Simulation summary

[r²SCAN+rVV10] bare MgO(100), reaction H2S → SH* + H* (dissociative adsorption), 1.41 nm² cell: ΔE_ZPE of adsorption, prior to reaction = 0.04 eV, ZPE contribution to the overall reaction energy, from the separated reactants to the product = 0.10 eV